crystal, system, functional, remark, result
SiF₃(ads) → SiF₂(ads) + F(ads) on tetragonal MoSi₂(110) (Mo/Si termination), -, optB88-vdW//rev-vdW-DF2, not checked against measurements, ΔE of reaction with adsorbates at infinite separation 0.65 eV
the reaction HN(CH3)2* → N(CH3)2* + H* on Co/Si-terminated CoSi2(110), -, harmonic transition-state theory on r2SCAN+rVV10//rev-vdW-DF2, the same calculation in rev-vdW-DF2 missed its lab check on barriers, "log10 k_fwd (s⁻¹) at 200 °C 3.4; log10 k_fwd (s⁻¹) at 300 °C 5.1; log10 k_fwd (s⁻¹) at 400 °C 6.3; 300 °C reverse rate constant per site at unit coverages, log10(k/s⁻¹) 0.6; log10 of the reaction probability per incident gas molecule at 300 °C -1.0"
otherwise H-saturated Si(001)(2×1), "reaction B(CH3)3(g) → B(CH3)2* + CH3* (dissociative adsorption) at neighbouring atoms of two dimers in one row (bare Si and bare Si), 2.36 nm² surface cell", r2SCAN+rVV10, -, zero-point energy correction to the activation energy from the adsorbed state 0.01 eV; ZPE(TS) − ZPE(separated reactants) -0.04 eV; ZPE contribution to the adsorption energy of the precursor state before reaction -0.05 eV; ZPE(product) − ZPE(separated reactants) 0.01 eV
4H-SiC, "Ru at an interstitial site, net magnetization 0 μB (q = +2), 1 μB (q = +1)", r2SCAN meta-GGA, "the carrier changes its orbital on the way; from an extrapolated curve; such barriers missed their lab check, and real ones can be far lower", classical electron capture barrier at charge +2 from the configuration coordinate diagram 0.53 eV